Computed values

Within DFT-PBEsol, MgV₂ZrO₆ (space group R3) (ferromagnetic) is found to have a volume of 10.5 Å³ per atom. Within PET-MAD-S 1.6 (machine-learned potential), Li₂HgSiSSe₃ (space group Cm) (remark: without LO-TO splitting) is found to have a highest zone-center phonon frequency of 489 cm⁻¹.